{"formula": "ZnBe2S3", "sg": "Imm2", "case": "carriers: holes", "xc": "a thermal average over PBEsol's bands (fitted to HSE06's, with spin-orbit coupling)", "conductivity effective mass of holes from the HSE06 band structure [m₀]": 0.758}
{"formula": "antifluorite Na2Te", "xc": "a thermal average over PBEsol's bands (fitted to HSE06's, with spin-orbit coupling)", "conductivity effective mass of holes from the HSE06 band structure [m₀]": 1.659}
{"formula": "CsCl-type TlI", "xc": "a thermal average over PBEsol's bands (fitted to HSE06's, with spin-orbit coupling)", "conductivity effective mass of holes from the HSE06 band structure [m₀]": 0.419}
{"formula": "BaGaSbO", "sg": "Pmn21", "case": "carriers: holes", "xc": "a thermal average over PBEsol's bands (fitted to HSE06's, with spin-orbit coupling)", "conductivity effective mass of holes from the HSE06 band structure [m₀]": 0.311}
{"formula": "beta-BeO", "case": "carriers: holes", "xc": "a thermal average over PBEsol's bands (fitted to HSE06's, with spin-orbit coupling)", "conductivity effective mass of holes from the HSE06 band structure [m₀]": 1.679}
{"formula": "CsAu", "sg": "Pm-3m", "case": "carriers: holes", "xc": "a thermal average over PBEsol's bands (fitted to HSE06's, with spin-orbit coupling)", "conductivity effective mass of holes from the HSE06 band structure [m₀]": 0.157}
{"formula": "Mg2RuH6", "sg": "Fm-3m", "xc": "a thermal average over PBEsol's bands (fitted to HSE06's, with spin-orbit coupling)", "conductivity effective mass of holes from the HSE06 band structure [m₀]": 13.825}
{"formula": "WB2Se2S2", "sg": "P3m1", "case": "carriers: holes", "xc": "a thermal average over PBEsol's bands (fitted to HSE06's, with spin-orbit coupling)", "conductivity effective mass of holes from the HSE06 band structure [m₀]": 0.679}
{"formula": "KLiTe", "sg": "P-6m2", "case": "carriers: holes", "xc": "a thermal average over PBEsol's bands (fitted to HSE06's, with spin-orbit coupling)", "conductivity effective mass of holes from the HSE06 band structure [m₀]": 0.724}